Simulation summary

At the DFT (r2SCAN) level, Cl migration by the interstitial mechanism in Au (space group Fm-3m) (at the highest saddle for diffusion in three dimensions, Cl next to 7 Au) shows a vibrational energy ħω of Cl in the fixed host (lower of two modes across the path) of 31 meV and a vibrational energy ħω of Cl in the fixed host (higher of two modes across the path) of 31 meV.

According to DFT (r2SCAN), Cl at a vacancy trap on the C sublattice of Ta2AlC (space group No. 194) (chlorine with 6 Ta and 6 C in its coordination shell) has a vibrational energy ħω of Cl in the fixed host (lowest of three modes) of 42 meV, a vibrational energy ħω of Cl in the fixed host (middle of three modes) of 42 meV and a vibrational energy ħω of Cl in the fixed host (highest of three modes) of 44 meV.